DFT results

Q: What does r²SCAN give for a (11-20)-oriented surface of 3R-ZrCl2?
A: The surface energy is 0.92 J/m2.